Computed values

MgCdS2, thin (010)-oriented layer, about 13 Å thick, with Sn for the outermost Mg by HSE06 -> ionization energy 4.08 eV
Te2As2Se, sheet by PBEsol -> ionization energy 4.90 eV
(11-20) Al2AsSb surface (P3m1), 4.2 Å film by PBEsol -> ionization energy 5.49 eV
(11-20) ScPbIO6 surface (P312), 10.7 Å film by PBEsol -> ionization energy 7.14 eV